DFT-HSE06 gives HfPd₆Al intermetallic (space group Cmmm) (P4/mmm ordered phase) a near-Fermi-level density of states (DOS, window half-width ≈ 0.4 eV) of 0.245 states/eV per atom.